First-principles data

The (100) surface of CsNaHgTe2 in I-4m2 (4.8 Å film) was studied in MGGAC, where its electron affinity equals 2.55 eV. Within GGA-PBEsol, triclinic Ba1 Bi1 Cl3 I3 Li1 in P1 is found to have a hole mass (harmonic mean over directions) of 0.648 m_e, a shear modulus (Hill average) of 6.74 GPa, a Young's modulus (Hill average) of 18.25 GPa, a highest zone-centre vibration of the computed cell of 272.8 cm⁻¹, a Poisson's ratio (Hill average) of 0.354 and a longitudinal speed of sound in a polycrystal of 2.556 km/s. Within r²SCAN, a Se(P) center (site 1 of 2) in tetragonal Al4 As1 P2 Sb1 in I-4 (substitution level 1/8) (remark: doubtful) is found to have a net spin moment of the cell of 0.102 μB and a largest spin moment on one atom of 0.001 μB. Within MS-PBEl, the (110) surface of Rb4GaI5 in I4 (15.9 Å film) is found to have a computed band gap of 3.53 eV. Within rigid-ion Morse (force field), ZrGeO4 in I41/amd is found to have an elastic constant C44 of 46.76 GPa, a Poisson's ratio (Hill average) of 0.358, a longitudinal speed of sound in a polycrystal of 7.879 km/s, a transverse speed of sound in a polycrystal of 3.707 km/s and an elastic Debye temperature of 545.4 K. Within HLE17, Sb substituting for Te in Ca2TeCl2 in P-3m1 (1 in 6) (remark: doubtful) is found to have a net spin moment of the cell of 1.001 μB. Within SG4, Bi substituting for Te (site 4 of 4) in Pb7SSe2Te4 in P1 (1 in 8) (remark: doubtful: it includes the strain energy of another functional's geometry) is found to have a substitution energy of 1.45 eV. A Vac(Ga) (q = 0) center in orthorhombic Ga1 Pt2 Ti1 in Pmmn (32 atoms per supercell, pure elements as reference) was studied in r²SCAN, where its formation energy equals 1.12 eV. Within vdW-DF-C09, a freestanding sheet of monoclinic Bi1 In2 Sb3 Te9 in Cm (N = 2 layers) is found to have an ionization energy of 4.96 eV. trigonal Cr1 Mo2 N4 Nb1 in P3m1 was studied in MS0, where its density of states within about 0.4 eV of the Fermi level equals 0.508 states/eV per atom. Within HSE, a Vac(Sc) (q = 0) center (site 1 of 3) in rhombohedral scandium sesquisulfide in R-3 (30-site supercell) is found to have a computed gap between filled and empty levels of 0.000 eV. rhombohedral Au4 Y1 Zn3 in R-3m was studied in PET-MAD-S 1.6 (machine-learned potential), where its formation energy equals -0.47 eV/atom. The (100) surface of Hf2MoSi2 in P4/mbm (9.9 Å film) was studied in r²SCAN, where its computed band gap equals 0.00 eV. A Pd(Sb) (q = 0) center in trigonal Hf3 Pd1 Sb2 Zr3 in P31m (27 atoms per supercell, pure elements as reference) was studied in GGA-PBEsol, where its formation energy equals 1.68 eV. the tetragonal Co2 Si2 Y1 (100) surface in I4/mmm (9.6 Å slab) was studied in r²SCAN, where its work function equals 4.25 eV. Within DFT-LDA, a N(O) center (6-fold site) in tetragonal Ca6 O8 Ta1 in I4/mmm (substitution level 1/16) (remark: doubtful: it includes the strain energy of another functional's geometry) is found to have a substitution energy of 2.73 eV. Within GGA-PBEsol, the monoclinic ordered Mg0.5Hg0.5S (010) surface in Cm (9.4 Å slab) (remark: doubtful: the cell's symmetry or starting geometry may have kept it from a lower structure) is found to have a surface energy of 0.43 J/m2. Within r²SCAN, the trigonal As1 Ca1 Mg2 Sb1 (11-20) surface in P3m1 (13.5 Å slab) is found to have a surface energy of 0.76 J/m2. monoclinic Al1 Ga2 P3 Si3 in Cm was studied in GGA-PBEsol, where its computed band gap equals 0.95 eV. A Sc(Fe) (q = 0) center in orthorhombic Bi1 Fe2 O6 Sc1 in Amm2 (30 atoms per supercell, pure elements as reference) was studied in r²SCAN (remark: not the ground state), where its formation energy equals -5.15 eV. Within HSE12s, a W(Pt) (q = 0) center in tetragonal Co1 Pt1 W2 in I4/mmm (36-site supercell) is found to have a density of states within about 0.4 eV of the Fermi level of 0.423 states/eV per atom. Within r²SCAN, a neutral Sr-on-Pt antisite (4-fold site) in Sr2Pt3PdSi4 in P-4m2 (30-atom cell, from the pure elements) is found to have a formation energy of 3.35 eV. monoclinic In7 Se8 V1 in Pm (pair in the middle configuration) was studied in r²SCAN0, where its computed widest gap near the Fermi level equals 1.724 eV, its computed gap between filled and empty levels equals 1.724 eV, its net spin moment of the cell equals 4 μB and its largest spin moment on one atom equals 2.155 μB. Within HSE, triclinic ordered LaSe0.75S1.25 in P1 is found to have a computed band gap of 0.94 eV.